Simulation summary

* YScGaN3 (Cm): DFT (PBEsol) hole effective mass mh* harmonically averaged over directions 0.358 m₀